With RPBE, we obtain for H at the asymmetric 35.4° grain boundary (1 -4 1)/(-11 -4 5) (Σ27) in L12 Al3Sc (lowest arrangement found, 1.88 solute atoms per nm²) (remark: not checked against measurements) an average ΔE_seg per solute relative to the lowest-energy bulk site in Al3Sc (negative values favor segregation) of -0.82 eV.